HSE06 hybrid DFT gives a nearest-neighbor N_O–N_O pair in rutile SnO₂ [P4₂/mnm, tetragonal] (charge 0, spin 1, about C2h symmetry, nucleus: Sn with 6 O at 2.04 to 2.07 Å, 4.71 Å from the atom with the most spin, mean of 2 alike) a local spin population from Voronoi analysis of -0.001 electrons and a s contribution to the site's PAW-sphere spin magnetisation of -0.001 electrons.